Computed values

| Formula | Symmetry | Case | Theory | Remark | Result | lab value |
|---|---|---|---|---|---|---|
| ZnIn2SnSb4 | Pmm2 | - | BLYP | doubtful: it includes the strain energy of another functional's geometry | energy per atom referenced to the I-42m atomic arrangement 13.02 meV/atom | - |
| LuZrNO$_2$ | Imma | - | DFT-PBEsol | - | energy at which optical absorption first reaches 10 per micrometre 2.617 eV; spectral reflectance at 589 nm 25.58 %; index of refraction at 589 nm 3.037; extinction coefficient k at 589 nm 0.158; index of refraction at 193 nm 2.344; extinction coefficient k at 193 nm 1.236 | - |
| Mg$_2$HfGeO$_6$ | R3 | +2.4% uniaxial deformation along [0001] | MN12-SX | - | theoretical energy band gap 5.7 eV | - |
| MgCdHg$_2$S$_4$ | Pmm2 | - | DFT-r2SCAN | - | density ρ 5.528 g/cm³; mean distance to the closest neighbouring atom 2.503 Å; cell parameter a 4.154 Å; b lattice parameter 8.300 Å; c 5.803 Å; mean distance between the sulfur site and the 4 closest atoms 2.534 Å | - |
| MgCdTe$_2$ | Amm2 | +3% uniaxial deformation along [010] | LAK | - | energy at which optical absorption first reaches 10 per micrometre 2.797 eV; spectral reflectance at 589 nm 22.11 %; index of refraction at 589 nm 2.764; extinction coefficient k at 589 nm 0.162; index of refraction at 193 nm 1.685; extinction coefficient k at 193 nm 2.468 | - |
| Cd3Hg4STe6 | R3m | - | Stillinger-Weber (force field) | - | C44 16.20 GPa; VRH Poisson's ratio 0.323; longitudinal wave velocity of the polycrystalline aggregate 3.120 km s⁻¹; polycrystalline shear wave velocity 1.595 km s⁻¹; Debye temperature derived from elastic moduli 166.9 K | - |
| Zn2OSe | P4/nmm | - | DFT-r2SCAN | - | theoretical energy band gap 0.7 eV | - |
| HfTaSnSe$_6$ | Cm | at 3 GPa | rev-vdW-DF2 | - | density of electronic states g(E) within roughly 0.2 eV on either side of the Fermi level 0.254 states/eV per atom | - |
| cubic Na$_3$SbSe$_4$ | - | at 4.5 GPa | DFT-PBEsol | doubtful | relative permittivity ε$_r$ (electronic contribution, averaged over directions) 8.126; mean long-wavelength refractive index 2.851 | - |
| Ba4Mg3Zn | P4/mmm | - | PET-OMAD-S (machine-learned potential) | - | C44 16.25 GPa; VRH Poisson's ratio 0.248; longitudinal wave velocity of the polycrystalline aggregate 2.891 km s⁻¹; polycrystalline shear wave velocity 1.673 km s⁻¹; Debye temperature derived from elastic moduli 165.7 K | - |
| tungsten vanadium sulfide WVS4 | R3m | - | rev-vdW-DF2 | - | density ρ 5.774 g/cm³; mean distance to the closest neighbouring atom 2.383 Å; cell parameter a 3.169 Å; c 36.01 Å; mean distance between the tungsten site and the 6 closest atoms 2.414 Å | - |
| Cr3C2 | P4/mbm | +1.5% biaxial strain in the (110) plane | DFT-r2SCAN | - | cell parameter a 5.215 Å; c 3.143 Å; density ρ 6.996 g/cm³; mean distance to the closest neighbouring atom 1.943 Å; shortest Cr–X distance (X in the first shell) 2.103 Å; longest Cr bond length in the first coordination shell 2.230 Å | unstrained Cr3C2 (Pnma): density = 6.68 g/cm³ (288 to 298 K) |
| LuScMn$_4$C$_4$ | F222 | ε$_{biax}$ = +3.6% in the (001) plane | AM05 | - | density of electronic states g(E) within roughly 0.2 eV on either side of the Fermi level 0.835 states/eV per atom | - |
| Cs2WBr6 | Fm-3m | - | DFT-PBEsol | - | bulk modulus K 12 GPa | - |
| MnFe$_4$Pt$_3$ | Pmm2 | - | MACE-MPA-0 (machine-learned potential) | not the ground state | bulk modulus K 173 GPa | - |
| HfTi$_2$Zn$_2$Al$_2$ | C2/m | (001)-plane biaxial strain: +2.25%, cell clamped out of plane | WC | - | density of electronic states g(E) within roughly 0.4 eV on either side of the Fermi level 0.787 states/eV per atom | - |
| titanium aluminum oxide TiAlO3 | Pnma | - | DFT-r2SCAN | - | density of electronic states g(E) within roughly 0.4 eV on either side of the Fermi level 0.225 states/eV per atom; spin polarization near the Fermi level 99.94 %; max. atomic spin moment m$_s$ 0.923 μB | - |
| C$_6$H$_5$BrN$_2$ | P-1 | at 2 GPa | DFT (LDA) | - | theoretical direct gap E$_g$,dir 1.904 eV | - |
| Pr$_2$S$_2$Te | I4/mmm | - | DFT-HSE06 | - | max. atomic spin moment m$_s$ 1.898 μB | - |
| WTi$_2$S$_2$Te$_4$ | P3m1 | - | DFT-r2SCAN | - | theoretical energy band gap 0.0 eV | - |
| NaLi$_2$LaBi$_2$ | P-3m1 | - | optB86b-vdW | without LO-TO splitting | highest optical phonon frequency at Γ 332 cm-1 | - |
| Sr$_3$WO$_6$ | Fm-3m | at the lattice parameters of Ba$_3$WO$_6$ | DFT-r2SCAN | - | theoretical direct gap E$_g$,dir 3.062 eV | - |
| YCuS$_2$ | C2/m | at the lattice parameters of YCuSe$_2$ | DFT-PBEsol | - | harmonic mean of the directional hole effective masses 0.598 m_0; Hill shear modulus 30.90 GPa; Hill Young's modulus E$_H$ 73.37 GPa; VRH Poisson's ratio 0.187; longitudinal wave velocity of the polycrystalline aggregate 4.447 km s⁻¹ | - |
| BaO$_6$ | C2/c | - | DFT-PBEsol | - | density of electronic states g(E) within roughly 0.4 eV on either side of the Fermi level 0.728 states/eV per atom | - |